DFT results

rock-salt rubidium bromide, (110) surface plane, d_slab = 9.7 Å
functional: DFT-PBEsol
mean nearest-neighbor separation: 3.327 Å
extent of the slab's atomic coordinates along the surface normal: 7.171 Å
separation of the closest pair of atoms: 3.317 Å

InGaSe2 (P3m1), sheet, 3 layers
functional: PBE+D3(BJ)
mean nearest-neighbor separation: 2.571 Å
thickness between the outermost atoms: 21.41 Å
average interlayer spacing: 8.144 Å

MAX-phase CGaTa2, (10-10) surface plane, d_slab = 13.4 Å
functional: DFT-PBEsol
mean nearest-neighbor separation: 2.299 Å
extent of the slab's atomic coordinates along the surface normal: 12.23 Å
separation of the closest pair of atoms: 2.115 Å

orthorhombic WTe2 (tungsten telluride) (Pmn2_1), two-dimensional structure, 2-layer stack
functional: PBE+D3(BJ)
mean nearest-neighbor separation: 2.747 Å
thickness between the outermost atoms: 11.05 Å
average interlayer spacing: 6.871 Å